First-principles data

Calculations on C3NbTaW [Imm2] with MACE-MPA-0 (machine-learned potential) yield a heat of formation of -0.34 eV atom⁻¹.
With DFT-PBE, we obtain for HfO8SiZr2 [I-4] a heat of formation of -3.22 eV atom⁻¹.
With revTPSS, we obtain for Co3Pd2RuSi3 [Amm2] (remark: doubtful: it includes the strain energy of another functional's geometry) a heat of formation of -0.51 eV atom⁻¹.
With WC, we obtain for RhIrAl2 [P4/mmm] (remark: doubtful: it includes the strain energy of another functional's geometry) a heat of formation of -1.01 eV atom⁻¹.